Simulation summary

r2SCAN+rVV10 predicts that polar orthorhombic Hf0.5Zr0.5O2 (space group Pca2_1) with 6.25% of the cations replaced by Mg and 12.5% by Ta (fully relaxed at zero stress, one Hf13Zr13Ta4Mg2O64 special quasirandom structure, uniform switching path that exchanges the polar and spacer layers) (remark: not checked against measurements) has an energy of the reversed state relative to the start, with the dopants left in place of 0.8 meV per formula unit and a spontaneous polarization (half the charge switched along c) of 52.7 μC/cm².
r²SCAN predicts that polar orthorhombic (Pca21) Hf0.5Zr0.5O2 with Al on 3.12% of the cation sites and P on 3.12% of the cation sites (stress-free, one quasi-random Hf15Zr15AlPO64 cell, uniform polarization reversal with the polar and spacer layers swapping roles) (remark: not checked against measurements) has an energy of the reversed state relative to the start, with the dopants left in place of -14.7 meV per formula unit and a spontaneous polarization (half the charge switched along c) of 41.5 μC/cm².